Computed values

According to HSE06+D3(BJ), monoclinic Sc2BiSbSe6 (space group Cm) (remark: doubtful: it includes the strain energy of another functional's geometry) has a mixing energy relative to ScBiSe3 and ScSbSe3 in the R3m structure of -1.329 meV/atom.